Calculated properties

Formula, Symmetry, Functional, Density of states at the Fermi level [per eV per atom]
rhombohedral Ni12CaP6, "R-3m, no. 166", r²SCAN, 0.61
Sr3Ta4O12, Im-3, r²SCAN, 0.18
tetragonal Zn4Ag4Mg3, "I4/mmm, no. 139", r²SCAN, 0.24
triclinic Fe2N, "P-1, no. 2", r²SCAN, 0.47
triclinic Al11Co4, "P-1, no. 2", r²SCAN, 0.34
orthorhombic Al4NiDy, "Cmcm, no. 63", r²SCAN, 0.32
rhombohedral Zn2Ir3, "R-3m, no. 166", r²SCAN, 0.44
cubic AlZnRhTi, "F-43m, no. 216", r²SCAN, 0.13
La2MnRu2, Immm, r²SCAN, 0.56
tetragonal AgCsCl3, "I4/mmm, no. 139", r²SCAN+rVV10, 0.18
orthorhombic AgNiSc3, "Fmmm, no. 69", r²SCAN, 0.82
MnNi9Al2, P4/mmm, r²SCAN, 0.56
tetragonal NiFeLaSi2, "I-4m2, no. 119", r²SCAN, 0.77
tetragonal Ga3Pd4Ba2Si, "P-4m2, no. 115", r²SCAN, 0.53
monoclinic MnPbO3, "P2/c, no. 13", r²SCAN+U+rVV10, 0.33
monoclinic Sn3GaRh, "C2/m, no. 12", r²SCAN, 0.34